Ba1 Pb1 (Cmcm), (0 1 0) facet, 19.4 Å film / DFT-PBEsol / mean density of states in a window of roughly ±0.2 eV centred on EF: 0.397 states/eV per atom
rock-salt nickel oxide, (1 1 0) facet, 7.4 Å film / optB86b-vdW (remark: not the ground state; doubtful) / mean density of states in a window of roughly ±0.2 eV centred on EF: 0.680 states/eV per atom / spin polarization around the Fermi energy: -20.13 % / largest atomic spin magnetic moment: 1.168 μB
orthorhombic platinum monogermanide, (1 0 0) facet, 11.5 Å film / DFT-PBEsol (remark: doubtful) / mean density of states in a window of roughly ±0.2 eV centred on EF: 0.313 states/eV per atom
PtTe2 (P-3m1), (10-10) surface, 14.0 Å film / DFT-PBEsol / mean density of states in a window of roughly ±0.2 eV centred on EF: 0.400 states/eV per atom
ordered Hf₀.₅Ti₀.₅Ge (Amm2), (0 1 0) facet, 7.6 Å film / MS2 / mean density of states in a window of roughly ±0.2 eV centred on EF: 0.719 states/eV per atom
Au1 Ga1 (Pnma), (0 1 0) facet, 5.6 Å film / DFT-PBE (remark: doubtful) / mean density of states in a window of roughly ±0.2 eV centred on EF: 0.317 states/eV per atom
Co2 Ga1 Li1 O4 (C2/m), (0 1 0) facet, 4.2 Å film / DFT-PBEsol / mean density of states in a window of roughly ±0.2 eV centred on EF: 1.453 states/eV per atom
Ge2 Pb1 Si1 (P3m1), (11-20) facet, 6.2 Å film / optB88-vdW / mean density of states in a window of roughly ±0.2 eV centred on EF: 0.283 states/eV per atom
Ta1 W1 (Cmmm) / DFT-r2SCAN / mean density of states in a window of roughly ±0.2 eV centred on EF: 0.749 states/eV per atom / mean Fermi speed: 6.452 10⁵ m/s
Au1 Pd1 Sn8 (C222), (0 1 0) facet, 5.9 Å film / WC (remark: doubtful: the k-mesh, or the interpolation on it, may be too coarse) / mean density of states in a window of roughly ±0.2 eV centred on EF: 0.183 states/eV per atom
TaC (P63mc), (10-10) surface, 5.9 Å film / DFT-PBEsol (remark: doubtful) / mean density of states in a window of roughly ±0.2 eV centred on EF: 0.509 states/eV per atom
As1 Nb1 P1 Ta1 (Imm2), (0 1 0) facet, 8.5 Å film / DFT-PBEsol / mean density of states in a window of roughly ±0.2 eV centred on EF: 0.713 states/eV per atom